Simulation summary

Compound, Case, Method, Remark, Shift in Zr 3d core-electron binding energy (CEBE) on going from ZrF₄ gas (vacuum-level zero) to the solid (Fermi-level zero) [eV]
metal-insulator-metal stack of monoclinic (010) ZrO₂ with (001) TiN electrodes, Zr atom (bonded to 4 O at 2.02 to 2.17 Å and 1 N at 2.22 Å; 2.0 Å from the defect's centre; 2.3 Å into the monoclinic ZrO2(010) from the electrode's outer plane) at an O vacancy (2.0 Å into the monoclinic ZrO2(010) from the electrode's outer plane) in a stack, r2SCAN ΔSCF, "atoms' shifts narrowly missed their lab check; one small model of the interface; the stack has a lower, rebuilt form; the stack's own moments are left out; a final state screened by an electron from the metal, up to 1 eV under the poorly screened one; the oxide's binding energies are probably too high", -9.97
TiN(111)–Hf₀.₅Zr₀.₅O₂–TiN(111) sandwich structure with Hf₀.₅Zr₀.₅O₂ in the orthorhombic phase, Zr atom (bonded to 5 O at 2.17 to 2.34 Å; bonded to the added O; 2.5 Å into the orthorhombic Hf0.5Zr0.5O2 from the electrode's outer plane that the polarization points towards) at interstitial O (1.4 Å outside the electrode's outer plane that the polarization points towards) in a stack, LAK ΔSCF on r2SCAN geometries, atoms' shifts narrowly missed their lab check; one small model of the interface; the stack's own moments are left out; the oxide's binding energies are probably too high, -11.06
orthorhombic Hf0.5Zr0.5O2 between W(001) electrodes with 6.0 more O per nm², Zr atom (bonded to 6 O at 2.03 to 2.25 Å and 1 F at 2.09 Å; bonded to the added F; 3.2 Å into the orthorhombic Hf0.5Zr0.5O2 from the electrode's outer plane that the polarization points towards) at interstitial F (2.5 Å into the orthorhombic Hf0.5Zr0.5O2 from the electrode's outer plane that the polarization points towards) in a stack, PBEsol ΔSCF on r2SCAN geometries, "atoms' shifts narrowly missed their lab check; one small model of the interface; the stack has a lower, rebuilt form; includes a wider rearrangement of the stack; a final state screened by an electron from the metal, up to 1 eV under the poorly screened one; the oxide's binding energies are probably too high", -9.10